First-principles data

| Formula | Case | Functional | Remark | Total energy (enthalpy under pressure) referenced to AbA BcB stacking [meV per unit cell] | Interlayer spacing d (between the facing atomic planes) [angstrom] |
|---|---|---|---|---|---|
| bilayer of MoSSe (Se-Mo-S from the bottom) on MoSSe (S-Mo-Se from the bottom) in AbA AbA stacking | under a normal load of 2 GPa, stacking sequence read from the bottom, uppercase = anion | optB86b-vdW | not checked against measurements; sensitive to the choice of valence shells | 129.74 | 3.568 |
| WSSe bilayer (SeWS/SWSe from the bottom) at the half-way registry between AbA BcB and AbA CaC | under a normal load of 2 GPa, stacking sequence read from the bottom, uppercase = anion | r2SCAN+rVV10 | not checked against measurements | 26.49 | 2.987 |